Calculated properties

P segregated to the coincidence interface between Ru(0001) and TiN(001), area per solute 1.01 nm², supercell with 16:11 surface cells, rotation angle 4.3°, in-plane strains in TiN of 3.1% and -0.2%
functional: PBEsol
remark: not checked against measurements; an idealized interface, with no sites tried inside the TiN
segregation energy from a substitutional site in bulk Ru (negative if bound) (most stable site): -2.02 eV